{"formula": "2H-MoS2", "sg": "P63/mmc", "case": "N on S's site next to a vacancy of S, 2H polytype, at the measured lattice, charge +1, atom: S with 3 Mo at 2.37 to 2.42 Å, 3.3 Å from the defect", "xc": "HSE06 ΔSCF on r2SCAN geometries", "remark": "such values missed their lab check, which had only other elements", "S 2p core-level shift relative to the perfect crystal [eV]": 0.51}
{"formula": "c-Si", "case": "S_Si–Al_Si center, charge +1, atom: S with 3 Si at 2.39 Å and 1 Al at 2.49 Å, part of the defect", "xc": "PBEsol ΔSCF on r2SCAN geometries", "remark": "such values missed their lab check, which had only other elements; one k-point can split like atoms by about 0.3 eV; less sure, as charge may have moved towards the hole", "S 2p XPS chemical shift vs. S on the Si site (q = 0) [eV]": 0.89}
{"formula": "alpha-quartz SiO2", "case": "S_O–C_Si center, charge 0, atom: S with 1 C at 1.86 Å and 1 Si at 2.09 Å, part of the defect", "xc": "HSE06 ΔSCF on r2SCAN geometries", "remark": "such values missed their lab check, which had only other elements", "S 2p XPS chemical shift vs. S on the O site (q = 0) [eV]": 0.20}
{"formula": "2H-WS2", "sg": "#194", "case": "v_W–C_S center, 2H polytype, at the measured lattice, charge -2, atom: S with 1 C at 1.79 Å and 2 W at 2.42 to 2.43 Å, 1.8 Å from the defect", "xc": "r2SCAN ΔSCF", "remark": "such values missed their lab check, which had only other elements", "S 2p core-level shift relative to the perfect crystal [eV]": -0.17, "initial-state contribution to the S 2p core-level shift relative to the perfect crystal [eV]": -0.25, "final-state contribution to the S 2p core-level shift relative to the perfect crystal [eV]": 0.08}
{"formula": "zincite (ZnO)", "case": "S_O–Li_Zn center, charge -1, atom: S with 3 Zn at 2.22 to 2.23 Å and 1 Li at 2.27 Å, part of the defect", "xc": "PBEsol ΔSCF on r2SCAN geometries", "remark": "such values missed their lab check, which had only other elements", "S 2p XPS chemical shift vs. S on the O site (q = 0) [eV]": -0.85}
{"formula": "monoclinic HfO2", "case": "S_O–N_O center, charge -1, on the O site with 3 Hf at 2.04 to 2.14 Å and the O site with 4 Hf at 2.14 to 2.25 Å, atom: S with 5 Hf at 2.37 to 3.18 Å and 8 O at 2.67 to 3.01 Å, part of the defect", "xc": "PBEsol ΔSCF on r2SCAN geometries", "remark": "such values missed their lab check, which had only other elements", "S 2p XPS chemical shift vs. S on the O site (q = 0) [eV]": -0.19}